* Zr3TiSiAl3 in Pm: PET-OMat-S (machine-learned potential) lowest zone-center optical phonon frequency (negative if imaginary) 71.31 cm-1
* NbW3 in P2/m: DFT-PBE lowest zone-center optical phonon frequency (negative if imaginary) 144.5 cm-1
* ordered AlP0.5Sb0.5 in R3m: DFT-PBE lowest zone-center optical phonon frequency (negative if imaginary) 74.96 cm-1
* Zr5TiN6 in Pmmm: PET-OMat-S (machine-learned potential) lowest zone-center optical phonon frequency (negative if imaginary) 116.7 cm-1
* CaCdNi4O8 in F-43m: CHGNet 0.3.0 (machine-learned potential) lowest zone-center optical phonon frequency (negative if imaginary) -122.8 cm-1
* 4H-ZnS in P63mc, started as P63mc: DFT-PBE lowest zone-center optical phonon frequency (negative if imaginary) 53.79 cm-1, orientationally averaged electronic relative permittivity εr,∞ 5.886, static refractive index n(0) averaged over directions 2.426, birefringence Δn (ne − no) 0.010 [experimental value: ZnS (phase not stated): electronic permittivity 5.1 (square of refractive index), refractive index 2.3 (approximate); ZnS (wurtzite, P63mc): size of the birefringence 0.02]
* ordered Si0.625Ge0.375 in P-43m: DFT-PBEsol lowest zone-center optical phonon frequency (negative if imaginary) 96.30 cm-1
* Zr3TiN4 in P4/mmm, +1.5% biaxial strain in the (001) plane: DFT-PBE lowest zone-center optical phonon frequency (negative if imaginary) 135.3 cm-1
* yttrium orthotantalate (YTaO4) in P-4m2: DFT-PBEsol lowest zone-center optical phonon frequency (negative if imaginary) -163.2 cm-1, orientationally averaged electronic relative permittivity εr,∞ 5.922, static refractive index n(0) averaged over directions 2.433, birefringence Δn (ne − no) -0.263
* germanium(IV) selenide (GeSe2) in P-3m1: rev-vdW-DF2 lowest zone-center optical phonon frequency (negative if imaginary) 107.0 cm-1
* RbAgO in P4/nmm: DFT-PBEsol lowest zone-center optical phonon frequency (negative if imaginary) -66.50 cm-1
* hcp elemental lithium in P6_3/mmc: PET-MAD-S 1.6 (machine-learned potential) lowest zone-center optical phonon frequency (negative if imaginary) 126.7 cm-1
* SnGeO4 in Cmmm, -3% uniaxial strain along [001]: rigid-ion Morse (force field) lowest zone-center optical phonon frequency (negative if imaginary) 190.3 cm-1
* CaPbSe2 in R-3m: DFT-PBEsol lowest zone-center optical phonon frequency (negative if imaginary) 65.42 cm-1
* 2H-CuScO2 in P63/mmc, on the lattice of CuInO2: DFT (LDA) lowest zone-center optical phonon frequency (negative if imaginary) 65.03 cm-1
* niobium(IV) sulfide (NbS2), two-dimensional crystal, at the lattice parameters of VS2: DFT-PBE lowest zone-center optical phonon frequency (negative if imaginary) 221.9 cm-1
* GaAlNP in P3m1, -3% strain along the [11-20] axis, no transverse cell relaxation: MACE-MPA-0+D3(BJ) (machine-learned potential) lowest zone-center optical phonon frequency (negative if imaginary) 114.0 cm-1
* GeSi2O6 in C2, +2% [100] uniaxial strain: PET-OMat-S (machine-learned potential) lowest zone-center optical phonon frequency (negative if imaginary) 113.5 cm-1
* Sc2PbSnO6 in P4/mmm: SevenNet-l3i5 (machine-learned potential) lowest zone-center optical phonon frequency (negative if imaginary) -293.2 cm-1
* ordered HgCl0.5I0.5 in I4mm, +1% [110] uniaxial strain: r2SCAN+D3(BJ) lowest zone-center optical phonon frequency (negative if imaginary) 32.50 cm-1
* ZrSiO4 in F-43m: DFT-r2SCAN lowest zone-center optical phonon frequency (negative if imaginary) 41.40 cm-1
* NiMo3 in P2/m: MACE-MPA-0 (machine-learned potential) lowest zone-center optical phonon frequency (negative if imaginary) 55.23 cm-1
* sudburyite (PdSb) in P63/mmc, +4.5% biaxial strain in the (10-10) plane: DFT-PBE lowest zone-center optical phonon frequency (negative if imaginary) 73.34 cm-1
* Sc3BSn in Pm-3m, -1% [111] uniaxial strain: PET-OMat-S (machine-learned potential) lowest zone-center optical phonon frequency (negative if imaginary) 126.9 cm-1